Computed values

OH-terminated amorphous InGaZnO4 (6.9 OH nm⁻²), F atom (bonded to C; one of 2 alike) of intact adsorbed CF2, θ = 0.86 nm⁻²; PBEsol ΔSCF on r²SCAN+rVV10 geometries (remark: not checked against measurements; one small patch, and a learned potential made the glass; the surface is metastable, as it has a lower form; a bond of the surface opens); core-level F 1s binding-energy shift (relative to F bonded to C in gaseous CF2): -4.23 eV
amorphous Al2O3 with 7.2 OH per nm², F atom (bonded to Hf, and to Al of the surface) of intact adsorbed HfF4, coverage 0.90 per nm²; HSE06 ΔSCF on r²SCAN+rVV10 geometries (remark: not checked against measurements; one small patch, and a learned potential made the glass; the surface is metastable, as it has a lower form; a bond of the surface opens); core-level F 1s binding-energy shift (relative to F bonded to Hf in gaseous HfF4): -2.41 eV
monoclinic HfO2, complex of fluorine incorporated on the oxygen sublattice and magnesium incorporated on the hafnium sublattice (F_{O}–Mg_{Hf}), charge -1, on the O site with 3 Hf at 2.04 to 2.14 Å, atom: F with 2 Hf at 2.13 to 2.23 Å, 1 Mg at 2.19 Å and 4 O at 2.54 to 2.77 Å, part of the defect; PBEsol ΔSCF on r²SCAN geometries (remark: such values missed their lab check, which had only other elements); core-level F 1s binding-energy shift (relative to F on O's site at charge +1): -0.96 eV
bixbyite In2O3 (Ia-3), complex of fluorine incorporated on the oxygen sublattice and magnesium incorporated on the indium sublattice (F_{O}–Mg_{In}), charge 0, on the In site with 6 O at 2.18 Å, atom: F with 1 Mg at 2.17 Å, 3 In at 2.23 to 2.40 Å and 3 O at 2.71 to 2.78 Å, part of the defect; PBEsol ΔSCF on r²SCAN geometries (remark: such values missed their lab check, which had only other elements); core-level F 1s binding-energy shift (relative to F on O's site at charge +1): -0.49 eV
α-cristobalite SiO2(101) slab with single (Q3) silanols at a coverage of 4.9 nm⁻², F atom (in C2H5F4W; bonded to W; accepting an H bond from O; one of 3 alike) of the adsorbed product of the step O-WF5* + BEt3 → O-WEtF4* + BEt2F (earlier: WF6 binds at O-H and loses F as HF), θ = 0.61 nm⁻²; HSE06 ΔSCF on r²SCAN+rVV10 geometries (remark: not checked against measurements; the product may have lower forms); core-level F 1s binding-energy shift (relative to F bonded to W in gaseous WF6): -2.13 eV
Mo(110) slab with a p(2×1) array of O adatoms in threefold-coordinated hollows (½ monolayer), F atom (bonded to 2 Mo of the surface; one of 2 alike) of reacted SF6 (split into F3S (on O) and 3 × F (on Mo)), θ = 0.89 nm⁻²; RPBE ΔSCF on r²SCAN+rVV10 geometries (remark: not checked against measurements; other products may be lower); core-level F 1s binding-energy shift (relative to F bonded to S in gaseous SF6, after adding the adsorbate-free surface's work function): -5.71 eV
clean (0001) surface of ruthenium, F atom (bonded to C, and to Ru of the surface; F-C 1.41 Å, F-surface Ru 2.41 Å) of intact adsorbed hexafluorobutadiene, θ = 0.99 nm⁻²; RPBE ΔSCF on r²SCAN+rVV10 geometries (remark: not checked against measurements); core-level F 1s binding-energy shift (relative to F bonded to C in gaseous C4F6, 1.35 Å from its heavy neighbour, after adding the adsorbate-free surface's work function): -2.95 eV
clean Si(100)-p(2×2) surface with asymmetric dimers, F atom (bonded to C; one of 3 alike) of intact adsorbed CF3COOH, θ = 0.85 nm⁻²; PBEsol ΔSCF on r²SCAN+rVV10 geometries (remark: not checked against measurements; at best metastable, as a reacted form is lower); core-level F 1s binding-energy shift (relative to F bonded to C in gaseous CF3COOH): -1.84 eV
bare β-Si3N4 (0001) surface, F atom (in F4W; bonded to W, and to Si of the surface) of reacted WF6 (split into F4W (on N and Si) and 2 × F (on Si)), θ = 0.67 nm⁻²; r²SCAN ΔSCF on r²SCAN+rVV10 geometries (remark: not checked against measurements; the surface is metastable, as it has a lower form; other products may be lower); core-level F 1s binding-energy shift (relative to F bonded to W in gaseous WF6): -0.02 eV; initial-state part of the F 1s shift (relative to F bonded to W in gaseous WF6): 0.88 eV; final-state (screening) part of the F 1s shift (relative to F bonded to W in gaseous WF6): -0.90 eV
clean (111) surface of rhodium, F atom (in F5Mo; bonded to Mo, and to Rh of the surface; F-Mo 2.04 Å, F-surface Rh 2.23 Å; one of 2 alike) of the adsorbed product of the step MoF6 → MoF5* + F*, θ = 1.01 nm⁻²; RPBE ΔSCF on r²SCAN+rVV10 geometries (remark: not checked against measurements; the product may have lower forms); core-level F 1s binding-energy shift (relative to F bonded to Mo in gaseous MoF6, after adding the adsorbate-free surface's work function): -4.75 eV
(-111)-oriented monoclinic ZrO2 after surface hydroxylation (4.5 × 10¹⁴ OH/cm² in bridging sites), F atom (in C2F3O2; bonded to C; one of 3 alike) of the adsorbed product of the step OH* + CF3COOH → O2CCF3* + H2O, θ = 0.75 nm⁻²; HSE06 ΔSCF on r²SCAN+rVV10 geometries (remark: not checked against measurements; the product may have lower forms); core-level F 1s binding-energy shift (relative to F bonded to C in gaseous CF3COOH): -1.45 eV
bare AlN(10-10), F atom (bonded to Al of the surface) of reacted HF (split into F (on Al) and H (on N)), coverage 1.08 per nm²; HSE06 ΔSCF on r²SCAN+rVV10 geometries (remark: not checked against measurements; other products may be lower); core-level F 1s binding-energy shift (relative to F bonded to H in gaseous HF): -5.18 eV
clean (111) surface of copper, F atom (bonded to Ge) of intact adsorbed GeF4, θ = 1.14 nm⁻²; r²SCAN ΔSCF on r²SCAN+rVV10 geometries (remark: not checked against measurements; at best metastable, as a reacted form is lower); core-level F 1s binding-energy shift (relative to F bonded to Ge in gaseous GeF4, after adding the adsorbate-free surface's work function): -5.02 eV; initial-state part of the F 1s shift (relative to F bonded to Ge in gaseous GeF4, after adding the adsorbate-free surface's work function): -2.34 eV; final-state (screening) part of the F 1s shift (relative to F bonded to Ge in gaseous GeF4, after adding the adsorbate-free surface's work function): -2.68 eV
2H-MoS2 (P63/mmc), F on S's site next to interstitial H, 2H polytype, at the measured lattice, charge 0, atom: F with 2 Mo at 2.16 Å and 2 S at 2.68 Å, part of the defect; HSE06 ΔSCF on r²SCAN geometries (remark: such values missed their lab check, which had only other elements); core-level F 1s binding-energy shift (relative to F on S's site at charge -1): 0.65 eV